Simulation summary

When an O atom (bonded to 2 In and 2 Zn at 1.98 to 2.13 Å) in low-density amorphous InGaZnO<sub>4</sub> (4.75 g/cm³) (pristine structure from quench run 5) is calculated with r²SCAN with semicore states (remark: such values missed their lab check; a learned potential made the glass), the ¹⁷O QCC (C_Q) is -2.53 MHz.